Simulation summary

Within r²SCAN, CoPd4Al5 (P4/mmm) is found to have a transverse speed of sound in a polycrystal of 3.068 km/s and an elastic Debye temperature of 427.6 K.

Mg substituting for Na in CsNaPH (P3m1) (1 in 9) was studied in DD-r²SCANH (remark: doubtful: the result may have an error that comes from the set-up or the analysis), where its largest spin moment on one atom equals 0.051 μB.